| Crystal | Space group | Functional | Calculated energy band gap [eV] |
|---|---|---|---|
| TiSi₃ | No. 63 | r²SCAN | 0.00 |
| SiN₂O₇ | No. 2 | HSE06+D3 | 3.40 |
| Mg₂Ga₂O₅ | No. 12 | r²SCAN | 3.98 |
| MgB₁₀H₈ | No. 15 | HSE | 4.89 |